Calculated properties

With transition-state theory on optB88-vdW//r2SCAN+rVV10, we obtain for the reaction O-[C3H9Si]* + MoCl5 → O-MoCl4* + [C3H9Si]Cl at a full inhibitor layer of (dimethylamino)trimethylsilane (bound by SiMe3(NMe2) + H* → SiC3H9* + C2H7N; 0.7 per nm²) on methylated amorphous SiO₂ with 2.8 Si-CH₃/nm² and 1.4 OH/nm² (model of SiOCH) (1.45 nm² cell, gas at 10 Pa) (remark: not checked against measurements; one patch of a glass that a learned potential made; the slab may have a lower form; with estimated vibrations) a log10 of the net rate per site in s⁻¹, ignoring competing reactions (250 °C) of -12.2, a log10 of the net rate per site in s⁻¹, ignoring competing reactions (400 °C) of -9.7 and a log10 of the net rate per site in s⁻¹, ignoring competing reactions (550 °C) of -8.0.